First-principles data

formula, symmetry, case, method, remark, result
4H-SiC, "P63mc, hexagonal", "Ga_Si–Cl_C pair, 4H polytype, charge 0, Cs symmetry, atom: the defect's Cl, with 3 Si and 1 Ga as neighbours", DFT-r2SCAN, -, "ωE (stiffest axis, all other atoms clamped) 314 cm-1; Einstein wavenumber along the intermediate principal axis (all other atoms fixed) 304 cm-1; lowest principal Einstein frequency of the atom with the rest of the lattice held fixed 265 cm-1; Einstein frequency along the stiffest axis (all other atoms fixed, 96-site supercell, single k-point) 311 cm-1"
2H-AlN, -, "N_Al, charge +1, Cs symmetry, atom: the defect's N, with 3 N as neighbours", HSE06 at r2SCAN's lattice, -, "ωE (stiffest axis, all other atoms clamped) 808 cm-1"
c-BN, -, "V_B–C_B pair, charge +1, Cs symmetry, atom: the defect's C, with 4 N as neighbours", HSE06 at r2SCAN's lattice, -, "ωE (stiffest axis, all other atoms clamped) 980 cm-1"
diamond-cubic Ge, Fd-3m, "C on Ge's site next to N on Ge's site, at the measured lattice, charge -1, C3v symmetry, atom: the defect's N, with 3 Ge as neighbours", DFT-r2SCAN, a nearby empty level may soften the modes too much; the cell may be too small, "ωE (stiffest axis, all other atoms clamped) 542 cm-1; Einstein wavenumber along the intermediate principal axis (all other atoms fixed) 541 cm-1; lowest principal Einstein frequency of the atom with the rest of the lattice held fixed 234 cm-1"
corundum (Al2O3), -, "Si_Al–Ca_Al pair, charge -2, C1 symmetry, atom: the defect's Si, with 3 O as neighbours", DFT-r2SCAN, -, "ωE (stiffest axis, all other atoms clamped) 601 cm-1; Einstein wavenumber along the intermediate principal axis (all other atoms fixed) 565 cm-1; lowest principal Einstein frequency of the atom with the rest of the lattice held fixed 488 cm-1"